Simulation summary

LDA predicts that polar orthorhombic (Pca2_1) HfO2, Sn on 6.25% of cation sites, uncompensated O vacancies on 3.12% of O sites (relaxed lattice parameters and positions (zero stress), one Hf30Sn2O62 SQS, no configurational averaging) (remark: not checked against measurements) has a lattice constant a of 5.200 Å, a lattice constant b of 4.962 Å and a lattice constant c of 5.017 Å.

LDA on r²SCAN+rVV10 geometries gives a free-standing (111) film of 5 cation layers cut from monoclinic (P21/c) HfO2 (with 2 H2O taken up on each face per 49 Å² cell) (remark: not checked against measurements; sensitive to the arrangement of H) a magnitude of the difference between its faces' vacuum levels of 0.00 eV.

ωB97M-V//ωB97X-D3(BJ) predicts that the gas-phase dissociation GeCl(NMe2)⁻ → Ge(NMe2) + Cl⁻ (remark: not checked against measurements) has a dissociation energy at 0 K of 1.17 eV.

LC-ωPBE-D3(BJ)/SMD//B3LYP-D4 with no outer waters gives the reaction of [Cu(H2O)6]²⁺ with H2PO4⁻ in water to give [Cu(H2PO4)(H2O)5]⁺ and H2O (ligand, in any protonation state: phosphate) (remark: the same calculation in ωB97M-V/SMD missed its lab check; the method's mean absolute error on like measurements is 8.8 log units) a log10 of the binding constant at 25 °C of 6.7.

r²SCAN-D4/SMD//B3LYP-D4 predicts that OH⁻-mediated Si–O bond scission in the SiO2 model cluster Si(OH)2F-OSi(OH)3 in water (3 additional explicit water molecules, 1 M etchant, associative mechanism) (remark: this method missed its lab check) has a Gibbs energy of the reactant complex relative to the separated reactants (25 °C) of -45.0 kJ/mol, a Gibbs energy of the first transition state relative to the separated reactants (Si-O forms and H transfer, 25 °C) of -15.1 kJ/mol, a Gibbs energy of the intermediate relative to the separated reactants (adduct, 25 °C) of -38.7 kJ/mol, a Gibbs energy of the second transition state relative to the separated reactants (Si-O breaks, 25 °C) of -3.1 kJ/mol and a Gibbs energy of the product complex relative to the separated reactants (25 °C) of -31.1 kJ/mol.

HSE06 + one-dimensional multiphonon theory gives Ag on the Ga site in gallium(III) nitride (total magnetic moment 1 μB for q = -1 and 0 μB for q = -2, metastable configuration at q = -1) (remark: the carrier changes its orbital on the way; from an extrapolated curve; other routes probably dominate; depends on where the coupling is taken; such values missed their lab check badly, and real capture can be far faster) a direct multiphonon capture cross-section at 300 K (hole capture at charge -2) of 4.1e-21 cm², a direct multiphonon capture cross-section at 150 K (hole capture at charge -2) of 1.7e-21 cm², a direct multiphonon capture cross-section at 450 K (hole capture at charge -2) of 2e-20 cm², a direct multiphonon capture coefficient at 300 K (hole capture at charge -2) of 4.1e-14 cm³/s and an activation energy of the capture cross-section near 300 K (hole capture at charge -2) of 0.07 eV.

LAK ΔSCF on r²SCAN geometries predicts that a Ti atom (bonded to 6 N at 1.88 to 2.41 Å; bonded to the added N; 0.3 Å outside the electrode's outer plane against the amorphous HfO2) at interstitial N (2.1 Å into the amorphous HfO2 from the electrode's outer plane) in a stack of HfO2/SiO2 (both amorphous) between (001)-oriented TiN electrodes with O added at an areal density of 1.7 nm⁻² (remark: atoms' shifts narrowly missed their lab check; one small model of the interface; includes a wider rearrangement of the stack) has a core-level Ti 2p binding-energy shift (relative to the same atom without the defect) of 0.74 eV.

r²SCAN on r²SCAN+rVV10 geometries predicts that one N2 molecule in amorphous SiO2 (at one cell's lowest site, centred 3.06 Å from the nearest atom of the undisturbed glass, closest contact N to O 2.97 Å) (remark: not checked against measurements; a learned potential made the glass) has a solution energy (from the free gas, negative if bound) of -0.02 eV.

LAK on r²SCAN geometries predicts that a Zn atom (bonded to 4 O; 2.43 Å from the defect) at interstitial H (charge -1; as a hydroxyl; nearest metals Zn at 2.4 Å, In at 2.5 Å, In at 2.5 Å, In at 2.6 Å and Ga at 2.9 Å) in low-density amorphous InGaZnO4 (5.53 g/cm³) (remark: such values missed their lab check; a learned potential made the glass; it may ionize in a larger cell; metals trap two of the electrons, and in HSE06 such forms are almost never as stable as charge +1) has a quadrupole coupling C_Q of ⁶⁷Zn of -25.2 MHz.

PBEsol predicts that La:ZrO2 (polar Pca2_1, 12.5% cation substitution, dopants clustered on adjacent sites, compensating vacancies on 3.12% of O sites) (Zr28La4O62 supercell, zero stress) (remark: not checked against measurements; the polar phase is strongly distorted) has a lattice constant a of 5.278 Å, a lattice constant b of 5.128 Å and a lattice constant c of 5.169 Å.

r2SCAN gives an extra Cu atom in amorphous W4N (relaxed from the largest voids, mean over sites) (remark: not checked against measurements; a learned potential made the glass; the glass settled further at some sites) a solution energy (against bulk Cu) of 1.21 eV.

r2SCAN gives an O vacancy in an Mo(110)-electrode stack of (010) m-HfO2 holding 5.6 more O per nm² (interface #2, 4.3 Å from the electrode's outermost atomic layer, in the monoclinic phase of HfO2, CN = 4 (Hf), 9.4×10¹³/cm²) (remark: one site in one model; only metastable here; only its sign was checked against measurements) a shift of the electron barrier (positive if the effective work function rises) of -0.02 eV.

harmonic transition-state theory on rev-vdW-DF2 gives the loss of one H atom from adsorbed CH3CHOH to the Ru(0001) surface, leaving CH3CHO* and H* (remark: this method missed its lab check on barriers) a log10 of the forward rate constant in s⁻¹ (200 °C) of 7.9, a log10 of the forward rate constant in s⁻¹ (300 °C) of 8.9, a log10 of the forward rate constant in s⁻¹ (400 °C) of 9.5 and a log10 of the backward rate constant in s⁻¹ (300 °C, per site at unit coverages) of 3.2.

LDA predicts that polar orthorhombic (Pca2_1) Hf0.5Zr0.5O2, Ge on 6.25% of cation sites, uncompensated O vacancies on 3.12% of O sites (relaxed lattice parameters and positions (zero stress), one Hf15Zr15Ge2O62 SQS, no configurational averaging) (remark: not checked against measurements) has a lattice constant a of 5.206 Å, a lattice constant b of 4.983 Å and a lattice constant c of 5.035 Å.

TASK on r²SCAN geometries predicts that GaN (P63mc) at a doping level of 2.7×10²¹ cm⁻³ (6.25% substitution of Ga by Sn) (without spin-orbit coupling, periodic arrangement of neutral dopant atoms, undoped bulk r2SCAN cell dimensions) (remark: the same calculation in HSE06 missed its lab check) has an optical effective mass along c (undoped host with as many electrons in rigid bands) of 0.557 m_e and an optical effective mass perpendicular to c (undoped host with as many electrons in rigid bands) of 0.629 m_e.

rev-vdW-DF2 on r²SCAN+rVV10 geometries predicts that Mn adatom on free-standing 1L 1H-WSe2 with a WSe6 nanopore (one W and all six Se bonded to it absent) (remark: the same calculation in r2SCAN+rVV10 missed its lab check; the empty opening is metastable) has a binding energy (at its deepest site, against the free atom, positive if bound) of 4.93 eV and an energy relative to an adatom on the pristine sheet (at its deepest site) of -4.56 eV.

r²SCAN+rVV10 predicts that a lone Ge ad-atom on Mo(110) has a distance to the nearest Mo atom (at the easiest hop's saddle) of 2.49 Å, a height above the clean surface's outermost atom (at the easiest hop's saddle) of 2.01 Å, a Bader charge (at the easiest hop's saddle) of -0.30 e and a magnitude of its Hirshfeld spin moment (at the easiest hop's saddle) of 0.00 μB.

RPBE predicts that an ordered alloy formed by replacing 1 out of every 32 Si atoms with C in elemental silicon [Fd-3m] (neutral Si31C supercell, space group I-43m, uniaxial tension along [111], all other stress components relaxed) (remark: past the peak, where the crystal may have given way) has a true tensile stress (at 12.5% tensile strain) of 14.0 GPa.

DLPNO-CCSD(T)/CBS//B3LYP-D4 plus ωB97M-V/SMD solvation gives the aqueous oxidation of the Ge-H bond of GeH(GeH3)2-H (a cluster model of germanium) by H2O2 (3 further explicit waters, etchant at 1 mol/L, one-step oxidation) (remark: this method missed its lab check; B3LYP-D4 and ωB97M-V disagree, so the saddle may be misplaced; ωB97M-V's barriers for Ge and SiGe are far above those from measured etch rates) a Gibbs energy barrier at 25 °C (largest rise from the reactants or any minimum reached first) of 132.1 kJ/mol and a log10 of the Eyring rate per bond in s⁻¹ (25 °C, 1 mol/L of etchant) of -10.4.

LDA predicts that perovskite SrTiO3 with 4 Ba for Sr in 8 formula units (one quasi-random cell, (001) film at +1% biaxial strain, space group Ama2, pseudocubic axes a ≤ b) (remark: the same calculation in PBEsol on the r2SCAN+rVV10 structure missed its lab check; for one orientation of the dopants) has an optical permittivity along a of 6.04, an optical permittivity along b of 6.04 and an optical permittivity along c of 6.40.

r²SCAN+rVV10 predicts that HCl on W(110) precovered with 0.5 ML O in threefold hollow sites, (2×1) cell (undissociated, 0.88 molecules/nm²) (remark: at best metastable, as a reacted form is lower in r2SCAN+rVV10) has a deformation energy of the surface of 0.02 eV, a deformation energy of the adsorbate of 0.01 eV, an interaction energy of the deformed adsorbate and surface of -0.38 eV, a nonlocal dispersion term of the adsorption energy of -0.17 eV, a zero-point energy change on adsorption of 0.04 eV and a highest harmonic wavenumber of the adsorbate of 2675 cm-1.

harmonic transition-state theory on rev-vdW-DF2 predicts that the reaction Me-amd* + O* → CH3NC(CH3)NCH2* + OH* on Ni(111) (Me-amd: N,N'-dimethylacetamidinate) (remark: this method missed its lab check on barriers) has a log10 of the forward rate constant in s⁻¹ (200 °C, per site at unit coverages) of 1.2, a log10 of the forward rate constant in s⁻¹ (300 °C, per site at unit coverages) of 3.1, a log10 of the forward rate constant in s⁻¹ (400 °C, per site at unit coverages) of 4.4 and a log10 of the backward rate constant in s⁻¹ (300 °C, per site at unit coverages) of 2.7.

transition-state theory on rev-vdW-DF2//r²SCAN+rVV10 gives the reaction MoOCl4 → MoOCl3* + Cl* on bare (111) face of iridium (surface cell area 1.02 nm², p = 10 Pa) (remark: this method missed its lab check on sticking probabilities; a lower, reacted state exists; other bonds change too) a log10 of the reverse rate constant in s⁻¹ (250 °C) of 9.4.

r²SCAN+rVV10 gives a substrate-free Hf0.5Zr0.5O2 film with a thickness of 6 cation layers, cut parallel to the (001) plane of the polar Pca21 crystal (polar axis along c, alternating Hf/Zr layers, 3 OH⁻ added to the positive face and 3 H⁺ to the negative face per 1×2 cell (53 Å²)) (remark: not checked against measurements) an effective coordination number in cation layer 1 (counted from the polarization's positive face) of 5.8, an effective coordination number in cation layer 2 (counted from the polarization's positive face) of 6.7, an effective coordination number in cation layer 3 (counted from the polarization's positive face) of 6.7, an effective coordination number in cation layer 4 (counted from the polarization's positive face) of 6.7, an effective coordination number in cation layer 5 (counted from the polarization's positive face) of 6.6 and an effective coordination number in cation layer 6 (counted from the polarization's positive face) of 5.8.